Simulation summary

Within r²SCAN, La3ZnSi in P-1 (remark: metallic, and in good metals electrons carry most of the heat) is found to have a bulk-to-shear modulus ratio of 2.94, a longitudinal elastic wave velocity (v_l) of 3.04 km/s, a speed of sound (transverse waves) of 1.47 km/s, a mean sound velocity v_m of 1.65 km/s, a characteristic Debye temperature Θ of 159 K and a minimum lattice contribution to the thermal conductivity of 0.35 W/(m·K). monoclinic MgZnV₂O₆ in Cm was studied in r2SCAN+U, where its bulk-to-shear modulus ratio equals 2.92, its longitudinal elastic wave velocity (v_l) equals 6.37 km/s, its speed of sound (transverse waves) equals 3.09 km/s, its mean sound velocity v_m equals 3.47 km/s, its characteristic Debye temperature Θ equals 438 K and its minimum lattice contribution to the thermal conductivity equals 1.3 W/(m·K). Within r²SCAN, tetragonal Pd₆AgSb in P4/mmm (remark: metallic, and in good metals electrons carry most of the heat) is found to have a bulk-to-shear modulus ratio of 5.63, a longitudinal elastic wave velocity (v_l) of 4.19 km/s, a speed of sound (transverse waves) of 1.59 km/s, a mean sound velocity v_m of 1.80 km/s, a characteristic Debye temperature Θ of 213 K and a minimum lattice contribution to the thermal conductivity of 0.65 W/(m·K). tetragonal Pt₃Ga in I4/mcm was studied in r²SCAN (remark: metallic, and in good metals electrons carry most of the heat), where its bulk-to-shear modulus ratio equals 3.67, its longitudinal elastic wave velocity (v_l) equals 4.18 km/s, its speed of sound (transverse waves) equals 1.87 km/s, its mean sound velocity v_m equals 2.11 km/s, its characteristic Debye temperature Θ equals 255 K and its minimum lattice contribution to the thermal conductivity equals 0.73 W/(m·K).